Calculated properties

Calculations on HfNb3Ru2N6 [P3m1] with r2SCAN yield an average volume per atom of 10.9 Å^3/atom.